First-principles data

* Ge1 Te2 (Pna2$_{1}$, no. 33): HSEsol ΔH$_{f}$ 0.00 eV per atom
* Cl2 Te1 Th1 (C2/m, no. 12): r²SCAN+rVV10 ΔH$_{f}$ -2.09 eV per atom
* Pb2 Rb2 S3 (C2/c, no. 15): PBE ΔH$_{f}$ -0.81 eV per atom
* As3 Gd2 K1 Li2 (P$\bar{6}$m2, no. 187): r2SCAN ΔH$_{f}$ -1.17 eV per atom